First-principles data

| Compound | Symmetry | Case | Functional | Remark | ¹⁷⁷Hf isotropic hyperfine parameter a_iso [MHz] | Dipolar ¹⁷⁷Hf hyperfine coupling constant T (A∥ = a_iso + 2T) [MHz] |
|---|---|---|---|---|---|---|
| monoclinic HfO2 | P21/c | Mg(Hf)–Zr(Hf) complex, charge -1, spin 1/2, about C1 symmetry, nucleus: Hf with 7 O at 2.03 to 2.21 Å, 2.16 Å from the atom with the most spin | r2SCAN on HSE06 geometries | this charge is never the stable one; the isotropic part lacks core polarization | -19.4 | -0.79 |